Simulation summary

α-quartz SiO₂ [P3₂21], (Naᵢ + Ge_Si) complex, net magnetization 0 μB (q = +1), 1 μB (q = 0), metastable geometry for q = +1
functional: DD-r²SCAN
remark: one charge is never the lowest (negative U); such values missed their lab check
Franck–Condon shift d_FC in charge state +1, from the geometry of charge state 0: 3.17 eV

anatase TiO₂ supercell of 16 formula units with 3 V and 1 Li substituting for Ti, most stable configuration found, fully relaxed cell, P1 symmetry, ideal anatase axes with a ≤ b
functional: PBEsol on r²SCAN+rVV10 geometries
remark: not checked against measurements
average Born effective charge of Ti along the a axis: 6.36 e
mean Ti BEC along b: 6.32 e
mean Born effective charge Z*_cc of Ti: 5.70 e
average Born effective charge of V along the a axis: 6.55 e
mean V BEC along b: 5.69 e
mean Born effective charge Z*_cc of V: 5.42 e

a-InGaZnO (In:Ga:Zn = 5:1:6), O atom (bonded to 1 Ga and 2 Zn at 1.79 to 1.97 Å), no defects, quench #6
functional: HSE06 on r²SCAN geometries
remark: such values missed their lab check; a learned potential made the glass
C_Q(¹⁷O): 4.49 MHz

adsorbed palladium cluster of 3 atoms on clean ZrN(100), no chemical reaction with the support
functional: DFT-PBEsol
remark: the same calculation in r2SCAN+rVV10 missed its lab check; the flat form isn't level
heaped or upright minus flat-lying energy difference: 0.11 eV

initial complex of CuI with Al(CH₃)₂Cl on the gas-phase ligand-exchange pathway to CuCl + Al(CH₃)₂I, multiplicity: singlet
functional: ωB97X-D3(BJ)
molar entropy at 298 K and 1 bar referenced to the isolated reactants: -155.2 J/(mol K)
length of the additional Cu-Al bond between the two reactants: 2.39 Å
Cu–Al Mayer BO (additional inter-reactant bond): 0.28
length of the additional Cu-C bond between the two reactants: 2.04 Å
Cu–C Mayer BO (additional inter-reactant bond): 0.58
Hirshfeld partial charge summed over the first reactant's atoms: 0.22 e

vanadium in place of an zirconium atom in amorphous Ru₅₀Zr₅₀, site-averaged
functional: RPBE on r²SCAN geometries
remark: the same calculation in r2SCAN missed its lab check; a learned potential made the glass; only 1 site gave a value; sites were chosen for an easy hop of the host's atom
vacancy-mechanism activation energy referenced to Zr self-diffusion, ΔE_m − E_b with E_b positive for attraction: 0.34 eV

amorphous Ga-Zn-O with Ga:Zn = 1:5, Zn atom (bonded to 5 O at 1.91 to 2.48 Å), no defects, quench #3
functional: DFT-r2SCAN
remark: such values missed their lab check; a learned potential made the glass; the sign means little, as η is near 1
⁶⁷Zn C_Q: 22.8 MHz
asymmetry parameter η of the electric field gradient tensor: 0.97

Si-site vacancy close to the interface of a HfO₂/SiO₂ bilayer on Si(110), 0.6 Å into the Si from interface 4, the lower (110) face of Si against SiO2, at a site bonded to 1 O + 3 Si
functional: DFT-HSE06
remark: one site in one model; one charge is only metastable; the defect moves or rebonds away from this site; includes a wider rearrangement of the stack; not converged with the cell's size; this method missed its lab check; includes rebonding
mass-weighted distortion ΔQ (+2/0): 21.9 amu^½ Å

GaN, Cr_Ga, charge -1, spin 2, about C3v symmetry, nucleus: Ga with 4 N at 1.89 to 1.96 Å, 3.2 Å from the atom with the most spin, mean of 6 alike
functional: DFT-HSE06
remark: the isotropic part lacks core polarization
⁶⁹Ga isotropic hyperfine coupling: 14.3 MHz
Ga-69 dipolar hyperfine constant A_dip (A∥ = A_iso + 2A_dip): -0.67 MHz

wet-etch step in which aqueous HF cleaves the Si-H bond on silicon (modeled as the cluster SiH(SiH₃)₂-H), associative pathway, 4 additional explicit waters, etchant concentration 1 mol/L
functional: r²SCAN-D4/SMD//B3LYP-D4
remark: this method missed its lab check
free energy of activation ΔG_act (25 °C, max. rise from reactants or any prior minimum): 76.0 kJ/mol
decadic logarithm of the Eyring–Polanyi rate per bond in s⁻¹ at 25 °C with etchant at 1 mol dm⁻³: -0.5

Re/Cu(100) (single adatom), no chemical reaction with the support
functional: r²SCAN+rVV10
remark: this method missed its lab check
adatom binding energy E_b, free-atom reference (positive = bound): 3.56 eV

aqueous GeH(GeH₃)₂-H + NH₂O⁻ reaction (Ge–H scission in a cluster model of Ge), associative pathway, 3 additional explicit waters, etchant concentration 1 mol/L
functional: ωB97M-V/SMD//B3LYP-D4
remark: this method missed its lab check
Gibbs free energy of the reactant complex relative to the separated reactants at 25 °C: 21.7 kJ/mol
G_rel of the intermediate (adduct, 25 °C, separated reactants as reference): 65.3 kJ/mol
ΔG‡ of TS2 measured from the separated reactants at 25 °C (Ge–H scission and 2 H transfers): 121.2 kJ/mol
free energy of the product complex with respect to the isolated reactants at 25 °C: 25.1 kJ/mol

fluorinated wurtzite ZnO(10-10), with 11.9 F per nm², C atom (in C5H7O2; bonded to O and 2 C; one of 2 alike) of reacted acetylacetone (enol) (split into C5H7O2 (on Zn) and H (on O)), coverage 0.75 per nm²
functional: r²SCAN ΔSCF on r²SCAN+rVV10 geometries
remark: its lab check passed, but had no case like this; the surface is metastable, as it has a lower form; other products may be lower
BE(C 1s) relative to E_vac of the surface prior to adsorption (single-line experimental calibration): 293.10 eV

a-InGaZnO (In:Ga:Zn = 1:1:4), Ga atom (bonded to 5 O; 3.89 Å from the defect) at an O vacancy with one H 4.2 Å away (charge -1; as H on metal; the missing O was bonded to 1 In and 3 Zn; the metals nearest to the vacant site are Ga at 1.5 Å, In at 1.8 Å, Zn at 2.5 Å, Zn at 2.6 Å and Zn at 3.3 Å)
functional: LAK on r²SCAN geometries
remark: such values missed their lab check; a learned potential made the glass; metals trap two of the electrons, and in HSE06 such forms are almost never as stable as charge +1
C_Q(⁷¹Ga): -15.8 MHz

diamond cubic Si [Fd-3m], Bi on Si's site next to interstitial N, net spin 1 μB at charge +1 and 0 μB at charge 0
functional: HISS + one-dimensional multiphonon theory with HSE06 coupling
remark: from an extrapolated curve; other routes probably dominate; such values missed their lab check badly, and real capture can be far faster
σ_n (direct multiphonon, 300 K, q = +1): 2.4e-14 cm²

amorphous In-Zn oxide (In:Zn = 1:5), O atom (bonded to 1 In and 3 Zn; 3.26 Å from the defect) at interstitial H (charge +1; as a hydroxyl; nearest metals Zn at 2.4 Å, Zn at 2.5 Å, Zn at 2.5 Å, Zn at 2.6 Å and Zn at 2.6 Å)
functional: LAK on r²SCAN geometries
remark: such values missed their lab check; a learned potential made the glass; includes a lasting rearrangement of the glass
C_Q(¹⁷O): -2.77 MHz

Ru [P63/mmc], Al-N pair (Al on Ru's site and interstitial N), 96-site supercell, 3.36 Å apart, sharing 3 host neighbours, N beside 6 Ru
functional: DFT-r2SCAN
relaxation volume change ΔV_rel on pairing: -0.3 Å³
largest displacement among the host lattice atoms: 0.12 Å
Bader charge on Al: 2.01 e
nearest Al–Ru separation: 2.63 Å
offset Δr(Al) from the lattice site: 0.06 Å
Bader charge on N: -1.09 e

the aqueous cleavage of the Si-N bond of Si(NH2)3-N(CH3)SiH3 (a cluster model of SiCN) by water, 3 further explicit waters, in pure water, associative path
functional: ωB97M-V/SMD//B3LYP-D4
remark: this method missed its lab check
Int3 adduct free energy vs. free reactants (25 °C): 3.6 kJ/mol
ΔG of adduct intermediate IM4 with respect to the separate reactants at 25 °C: 28.4 kJ/mol
free-energy difference at 25 °C (fifth transition state, with Si–N cleavage, minus separated reactants): 34.1 kJ/mol

wurtzite GaN co-doped with Sr (25% of cation sites) and Si (25% of cation sites), zero stress, one Ga₂₄Sr₁₂Si₁₂N₄₈ special quasirandom structure (SQS), single-domain
functional: DFT-PBEsol
remark: the same calculation in r2SCAN+rVV10 missed its lab check; functionals disagree widely
piezoelectric strain coefficient d33: 3.8 pm/V
effective thin-film piezoelectric constant d33,f, clamped in plane, along c: 2.45 pm/V

B adatom on a freestanding 2H-MoSe₂ monolayer
functional: dielectric-dependent range-separated hybrid r²SCAN
remark: the same atoms are lower as another defect; such values missed their lab check
(2+/+) CTL above the VBM: -0.16 eV
(2+/+) CTL below the CBM: 2.59 eV
ε(+2/+1) vs. vacuum: -6.14 eV
(+/0) CTL above the VBM: 1.17 eV
(+/0) CTL below the CBM: 1.27 eV
ε(+1/0) vs. vacuum: -4.82 eV

displacement of 2 H₂O from [Pd(C₂H₈N₂)(H₂O)₂]²⁺(aq) by C₂H₈N₂(aq) to form [Pd(C₂H₈N₂)₂]²⁺(aq), ligand, in any protonation state: ethylenediamine
functional: ωB97M-V/SMD//B3LYP-D4 with 12 explicit outer waters plus a DLPNO-CCSD(T) correction found without them
remark: the same calculation in ωB97M-V/SMD missed its lab check; the method's mean absolute error on like measurements is 2.3 log units; a structure keeps a stray imaginary mode
common logarithm of the equilibrium binding constant at 25 °C: 21.4

elementary step MoF₆* → MoF₅* + F* on CO-covered Mo(110) with 10.7 preadsorbed CO per nm², surface cell area 1.12 nm²
functional: r²SCAN+rVV10//rev-vdW-DF2
remark: the same calculation in rev-vdW-DF2 missed its lab check on clean surfaces' barriers; any barrier to entering the layer is left out
transition-state energy relative to the gas-phase reactant: -0.78 eV

baddeleyite-type HfO₂, Fᵢ, BTE-RTA, T = 300 K, q = -1, n_def = 1e20 cm⁻³, carrier-phonon scattering not included
functional: HSE06 (partly with r²SCAN force constants) + T-matrix and Boltzmann transport
remark: the same calculation in r2SCAN missed its lab check on dopants that give free carriers; the defect's scattering is probably a little low; the host's anharmonic force constants fit less well than usual
phonon frequency at 50% cumulative lattice thermal conductivity: 2.2 THz
cutoff phonon mean free path for 50% accumulation of κ_lat: 34 nm

C [Fd-3m], Nb on C's site, net spin 0 μB at charge +1 and 1 μB at charge 0
functional: DFT-HSE06
remark: such values missed their lab check
FWHM at 0 K of the luminescence from electron capture by a centre of charge +1: 0.18 eV

the aqueous cleavage of the Ge-O bond of Ge(OH)3-OSiH3 (a cluster model of SiGe's oxide) by acid hydrolysis with H3O⁺, no further explicit waters, etchant at 1 mol/L, associative path
functional: DLPNO-CCSD(T)/CBS//B3LYP-D4 plus ωB97M-V/SMD solvation
remark: this method missed its lab check; with so few waters the barrier may be far off
free energy of activation ΔG_act (25 °C, max. rise from reactants or any prior minimum): 59.6 kJ/mol
decadic logarithm of the Eyring–Polanyi rate per bond in s⁻¹ at 25 °C with etchant at 1 mol dm⁻³: 2.3

monoclinic ZrO₂, (Nb_Zr + Cl_O) complex, charge 0, spin 1, on the O site with 3 Zr at a mean 2.09 Å, about C1 symmetry, nucleus: Cl with 1 Nb at 2.36 Å, 2 Zr at 2.44 to 2.62 Å and 3 O at 2.65 to 2.71 Å, part of the defect, 2.36 Å from the atom with the most spin
functional: r²SCAN on HSE06 geometries
C_Q(³⁵Cl): 10.4 MHz
local spin population from Voronoi analysis: 0.054 electrons

rock salt ZnO with Y on 8.33% of the cation sites and compensating vacancies on 4.17% of the cation sites, stress-free, one quasi-random Zn42Y4O48 cell
functional: DFT-PBEsol
remark: not checked against measurements
a lattice parameter: 4.317 Å

Gd-doped polar orthorhombic HfO₂ (Pca2₁) with Gd on 6.25% of cation sites and charge-compensating vacancies on 1.56% of O sites, epitaxial constraint: polar phase (001), biaxial strain +2%, orientation of lowest energy for this phase, 1 SQS, Hf₃₀Gd₂O₆₃
functional: HSE06 on r²SCAN+rVV10 geometries
remark: not checked against measurements
relative energy with respect to the ferroelectric Pca2_1 film: -11.9 meV per formula unit

ZrF₄ (amorphous), ligand transfer F* + Hhfac → hfac* + HF, which hands hfac to a top Zr atom (originally bonded to 6 F), 1.39 nm² surface cell
functional: r²SCAN+rVV10
remark: one site of one small amorphous model; the saddle may be that of another motion
net Bader charge on the reacting F atom at the saddle point: -0.73 e
net Bader charge on the reacting Zr atom at the saddle point: 2.87 e
net Bader charge on the reacting H atom at the saddle point: 0.77 e
net Bader charge on the reacting O atom at the saddle point: -1.21 e

insertion SiH₂Cl₂(g) + GeH₂(g) → GeH₂ClSiH₂Cl(g)
functional: ωB97X-D3(BJ)
Hirshfeld charge of the silicon atom in the product: 0.26 e
Hirshfeld charge of the germanium atom in the product: 0.25 e

bare (111) surface of cubic bixbyite In₂O₃, F atom (bonded to In of the surface) of reacted ClF3 (split into ClF2 (on In and O) and F (on In)), at a coverage of 0.56/nm²
functional: r²SCAN+rVV10
remark: other products may be lower
F–In bond length to the surface: 2.10 Å
vertical offset Δz from the highest non-H atom of the pre-adsorption surface: 0.8 Å

AlAs [F4̄3m], shear plane (001), shear direction [110], remaining stresses zero
functional: DFT-r2SCAN
separation of the aluminum–arsenic neighbours most extended by the load when sheared to 17.5% strain: 2.565 Å
separation of the aluminum–arsenic neighbours most extended by the load when sheared to 21% strain: 2.595 Å
separation of the aluminum–arsenic neighbours most extended by the load when sheared to 24.5% strain: 2.629 Å
separation of the aluminum–arsenic neighbours most extended by the load when sheared to 28% strain: 2.669 Å
separation of the aluminum–arsenic neighbours most extended by the load when sheared to 31.5% strain: 2.721 Å
separation of the aluminum–arsenic neighbours most extended by the load when sheared to 35% strain: 2.778 Å